Calculated properties

Crystal & Case & Method & Remark & Result \\
\hline
clean Si(100)-p(2×2) with buckled dimers & band of the symmetric C-H stretch of CH3 bonded to N (the lower in wavenumber of 2 such; 3 modes per cell) at the reacting site after the step Hf(NEtMe)4 → Hf(NEtMe)3* + NEtMe*, A$_{cell}$ = 1.2 nm² & DFT-PBEsol & the product may have lower forms & harmonic wavenumber (intensity-weighted mean) 2864 cm-1 \\
baddeleyite-type HfO$_{2}$ & interstitial iron atom (Fe$_{i}$), charge +2, spin 2, about Ci symmetry, nucleus: Hf with 7 O at 2.04 to 2.22 Å, 2.99 Å from the atom with the most spin, mean of 2 alike & DFT-HSE06 & hardly checked against measurements for such a metal; the isotropic part lacks core polarization & principal ¹⁷⁷Hf hyperfine value (smallest in size) 0.64 MHz; principal ¹⁷⁷Hf hyperfine value (middle in size) 0.76 MHz; principal ¹⁷⁷Hf hyperfine value (largest in size) 0.92 MHz \\
C54 TiSi2(001) / 7 atomic planes of Ta-terminated rock-salt TaN(111) / C54 TiSi2(001) junction & bottom crystal first, 3:7:3 matched surface cells, up to 0.4% strain, close-packed rows rotated 18° in the second crystal and 18° from those in the third, indexed with a < b < c & DFT-r2SCAN & an idealized interface; a lower structure may exist & net Bader charge per area of the lower TiSi2 -2.1 e/nm²; net Bader charge per area of the TaN 4.2 e/nm²; net Bader charge per area of the upper TiSi2 -2.1 e/nm² \\
freestanding ZrO$_{2}$ membrane with (111) faces and 2 cation layers, derived from the monoclinic P21/c polymorph & H$_{2}$O coverage of 4 per 49 Å² on each side & r2SCAN on r2SCAN+rVV10 geometries & not checked against measurements; sensitive to the arrangement of H & magnitude of the difference between its faces' vacuum levels 0.02 eV \\
(101) surface of α-cristobalite SiO$_{2}$ with 4.9 Si–H bonds per nm² & reaction Si-H* + SiMe3(NMe2) → Si-NMe2* + SiHMe3 (SiMe3(NMe2) = (dimethylamino)trimethylsilane), slab cell with a surface area of 1.63 nm² & optB88-vdW//r2SCAN+rVV10 & r2SCAN+rVV10 missed its lab check on barriers & activation barrier (from the adsorbed state) 1.50 eV; transition-state energy (relative to the separated reactants) 0.92 eV \\
surface reaction AlF$_{2}$_ads → AlF_ads + F_ads on single-crystal Mo(111) & - & harmonic transition-state theory on rev-vdW-DF2 & this method missed its lab check on barriers & log10 of the forward rate constant in s⁻¹ (200 °C) 6.3; log10 of the forward rate constant in s⁻¹ (300 °C) 7.6; log10 of the forward rate constant in s⁻¹ (400 °C) 8.5; log10 of the backward rate constant in s⁻¹ (300 °C, per site at unit coverages) 10.4 \\
CO$_{2}$/Ru(0001) & - & r2SCAN+rVV10//rev-vdW-DF2 & the same calculation in rev-vdW-DF2 missed its lab check & adsorption energy (negative if bound) -0.74 eV; formation energy (against H2O(g), CH4(g) and H2(g)) 1.58 eV \\
amorphous InGaZnO$_{4}$ with a low mass density of 4.75 g cm⁻³ & O atom (bonded to 2 In and 1 Zn; 3.63 Å from the defect) at an O vacancy holding two H (charge +2; as one H on metal and a hydroxyl; the missing O was bonded to 1 In and 3 Zn; nearest metals Zn at 1.9 Å, In at 1.9 Å, Zn at 2.0 Å, Zn at 3.1 Å and Zn at 3.2 Å) & LAK on r2SCAN geometries & such values missed their lab check; a learned potential made the glass; the sign means little, as η is near 1 & quadrupole coupling C_Q of ¹⁷O -3.23 MHz \\